DFT results

Crystal; Symmetry; System; Functional; E_f [eV]
trigonal MoVS2Se2; P3m1; neutral v_{Mo} defect, 24-site supercell, all Δμ = 0 relative to the elemental phases; rev-vdW-DF2; 5.57
Mo2SSe3; P3m1; neutral Mo vacancy (next to 6 Se), 24-atom cell, from the pure elements; PBE+D3(BJ); 5.21
Ga3AlO6; Cm; neutral Al-on-Ga antisite (site 1 of 3), 30-atom cell, from the pure elements; MACE-MPA-0 (machine-learned potential); -2.85
cubic InN; F-43m; neutral N_{i} defect, supercell size: 32 atoms, chemical potential limit: N-rich; SevenNet-l3i5 (machine-learned potential); 2.42
ordered SnSe0.5S1.5; -; neutral S_{Se} defect in a sheet, 36-site supercell, all Δμ = 0 relative to the elemental phases; DFT-PBE; -0.10
monoclinic Hg2ZnTe3; C2; neutral Hg_{Zn} defect, 24-atom supercell, -2% in-plane biaxial strain, (100)-oriented in the ordered crystal's frame, pure-element reservoirs; r²SCAN+D3(BJ); 0.53
Mn3Fe3Ge2; Amm2; neutral Fe-on-Ge antisite (site 2 of 2), 32-atom cell, from the pure elements; PET-OMat-S (machine-learned potential); 1.03
trigonal ordered W0.25Mo0.75N; P-3m1; neutral V_{N} defect (next to 3 Mo and 3 W), 32-site supercell, all Δμ = 0 relative to the elemental phases; DFT-PBEsol; 1.55